Simulation summary

| Crystal | Symmetry | Functional | Average QTAIM atomic volume of Y [Å³] | Average QTAIM atomic volume of Si [Å³] | Average QTAIM atomic volume of As [Å³] | Average QTAIM atomic volume of Te [Å³] |
|---|---|---|---|---|---|---|
| Y₈Si₃AsTe₄ | R3̄m, #166 | r2SCAN+rVV10 | 16.5 | 35.3 | 34.5 | 40.4 |